Calculated properties

LaFeSi [No. 129], -1.5% uniaxial strain along [001] / r²SCAN / lowest zone-centre optic mode frequency (negative when imaginary): 96.34 cm-1
Sc<sub>2</sub>GaAlO<sub>6</sub> [No. 146], on the lattice of Sc2InAlO6 / PW91 / calculated energy band gap: 3.60 eV
stannite CuZn<sub>2</sub>GaSe<sub>4</sub> [No. 121] / PET-OMat-S (machine-learned potential) / formation energy from the elements: -0.59 eV atom⁻¹
titanium (Ti) [No. 229] / r²SCAN / electronic density of states near the Fermi level (within about 0.2 eV): 2.218 states/eV per atom / average Fermi velocity: 2.951 10⁵ m/s